First-principles data

a Ge dangling bond (backed by two Si and one Ge) near the interface of SiO2 on relaxed Si0.5Ge0.5(001), 0.9 Å into the Si0.5Ge0.5 from interface 1, total charge 0, reaction: Ge• + HCl → Ge-Cl + H / LC-ωPBE (remark: one path at one site in one model; the released atom ends up bonded, not free; an end point may not be fully relaxed; the path dips below its end; the products have a lower arrangement; not checked against measurements) / energy of the final state relative to the neutral dangling bond alone and HCl in the gas 0.75 eV